Computed values

DFT (r2SCAN) run on amorphous In-Ga-Zn-O (In:Ga:Zn = 3:1:2), O atom (neighbours In at 2.14 Å (which has 6 O), In at 2.17 Å (4 O), Zn at 2.20 Å (5 O), In at 2.21 Å (6 O); 3.76 Å from the defect) at an O vacancy holding one H (charge 0; as H on metal; the missing O was bonded to 3 In and 1 Ga; nearest metals In at 2.0 Å, Ga at 2.1 Å, In at 2.2 Å, In at 2.3 Å and Zn at 3.2 Å) (remark: a learned potential made the glass; it may ionize in a larger cell; this form is never the stable one in HSE06) finished: spin-up minus spin-down s-electron count in the atomic PAW sphere = 0.004 electrons, p contribution to the atom's net spin in its projector augmented-wave (PAW) sphere = 0.047 electrons